DFT results

- InSbTe2 [R3m, No. 160], (11-20) slab, 8.6 Å thin film: sX-LDA calculated band gap 0.6 eV
- ScIn3S6 [P21/m], (010) surface, 3.8 Å film: r2SCAN+D3(BJ)-ATM calculated band gap 2.0 eV
- AlCoNiRu [I-4m2, No. 119]: DFT (PBEsol) calculated band gap 0.0 eV
- Y5GeTe4, (001) film, about 9 Å thick, with La for the outermost Y: HSE06 hybrid DFT calculated band gap 0.0 eV
- InGa3TeSe3 [Cm]: HSE06+D3 calculated band gap 1.4 eV
- Na3Sr3P2Sb [P-62m]: HSE06 hybrid DFT calculated band gap 1.5 eV
- Ag5Au [P4/mmm, No. 123], (110) slab, 8.1 Å thin film: HSE06 hybrid DFT calculated band gap 0.0 eV
- BiTeS2O [P4/nmm], (100) surface, 11.8 Å film: HSE06 hybrid DFT calculated band gap 0.0 eV
- Te [Pm-3m, No. 221], (111) slab, 10.9 Å thin film: HSE12s+SOC calculated band gap 0.0 eV; vs expt.: bulk Te (P3121): band gap 0.34 eV (300 K)
- ordered Li3As0.5Sb0.5 [P-6m2, No. 187]: HSE06 hybrid DFT calculated band gap 0.9 eV
- orthorhombic CrEuO3, (001) slab, 8.0 Å thin film: HSE06 hybrid DFT (remark: not the ground state; doubtful: a label or description may not fit the structure that was computed) calculated band gap 0.9 eV
- O2SnZn [P-1, No. 2], (001) slab, 22.2 Å thin film: HISS calculated band gap 2.8 eV
- PdSe2Sn [R-3m, No. 166], (11-20) slab, 3.9 Å thin film: PBEsol+DMFT calculated band gap 0.0 eV
- Np2Se5 [P42/nmc, No. 137]: v2-sregTM calculated band gap 0.0 eV
- AlAu2Y3 [P4/mmm, No. 123]: HSE06 hybrid DFT calculated band gap 0.0 eV
- Ni2TaTe2 [Pnma, No. 62]: r2SCAN+D3(BJ) calculated band gap 0.0 eV